Computed values

IrSbAs in P21/c, (010) surface, 9.5 Å film by r²SCAN -> work function 4.88 eV
zirconium copper silicide ZrCuSi₂ in P4/nmm, tetragonal, (100) face, slab thickness = 5.5 Å by GGA-PBEsol -> work function 4.29 eV
Co4Pd in R-3m, (11-20) surface, 7.6 Å film by HSEsol -> work function 4.46 eV
intermetallic WRh₃(001) slab in Pmmn, orthorhombic, slab thickness = 4.7 Å by rev-vdW-DF2 -> work function 5.01 eV
intermetallic Sr₂AuIn₃(010) slab in Cm, monoclinic, slab thickness = 9.7 Å by PBEsol+D3(BJ) -> work function 3.64 eV
intermetallic Y₆RuRh₅(010) slab in Cmmm, orthorhombic, slab thickness = 14.3 Å by r²SCAN -> work function 3.56 eV
In₃Se₂S₂(110) slab in C2/m, monoclinic, slab thickness = 11.1 Å by LDA -> work function 5.29 eV
intermetallic MgPt₅Al₂(100) slab in I4/mmm, tetragonal, slab thickness = 10.0 Å by HSE12 -> work function 4.73 eV
palladium tantalum telluride PdTa₂Te₆ in C2/m, monoclinic, nanosheet, layer count 2 by optPBE-vdW -> work function 4.89 eV
Sn₃TaS₆Se₂, neutral Sn vacancy defect (next to 6 S) in a sheet, 36-atom host supercell by EV93 (remark: doubtful) -> work function 5.84 eV
intermetallic NbRh₂Al₃(110) slab in P4/mmm, tetragonal, slab thickness = 10.4 Å by rev-vdW-DF2 -> work function 4.75 eV
intermetallic Co₂PtNi₂Al₅(110) slab in P4/mmm, tetragonal, slab thickness = 4.0 Å by HSE06 -> work function 4.80 eV
ordered TiTa₀.₅Nb₀.₅O₄(010) slab in Immm, orthorhombic, slab thickness = 9.9 Å by HSE06 -> work function 4.28 eV
intermetallic MoIr₃(0001) slab in P6₃/mmc, hexagonal, slab thickness = 8.7 Å by GGA-PBEsol -> work function 5.44 eV
intermetallic In₆GaSn₂(100) slab in C2/m, monoclinic, slab thickness = 18.6 Å by LDA -> work function 4.31 eV
titanium gold zinc carbide Ti₄AuZnC₂ in P6̄m2, hexagonal, (112̄0) face, slab thickness = 6.1 Å by r²SCAN -> work function 3.29 eV
U₂SbN₂(101) slab in I4/mmm, tetragonal, slab thickness = 3.6 Å by r²SCAN (remark: doubtful) -> work function 2.84 eV
RuCu, (11-20) film, about 8 Å thick, with Ir for the outermost Ru by LDA -> work function 4.73 eV
intermetallic Ti₂Ta₂Zn(010) slab in Fmmm, orthorhombic, slab thickness = 8.7 Å by r2SCAN+SOC -> work function 4.42 eV
V7Cr in I4/mmm, (100) surface, 6.2 Å film by GGA-PBEsol -> work function 4.92 eV
barium indium germanide Ba₃In₂Ge₂ in Immm, orthorhombic, (100) face, slab thickness = 4.5 Å by WC -> work function 2.08 eV
intermetallic Au₃In₂Bi₂(110) slab in C2/m, monoclinic, slab thickness = 8.1 Å by HSE06 (remark: doubtful: the cells may differ in a second way, such as a distortion that only some of them made, so their differences needn't come from the stated change) -> work function 4.17 eV
NbPd in C2/m, (100) surface, 4.5 Å film by MS1 -> work function 4.25 eV
intermetallic PdNi₅(101̄0) slab in P6̄2m, hexagonal, slab thickness = 11.3 Å by r²SCAN -> work function 4.30 eV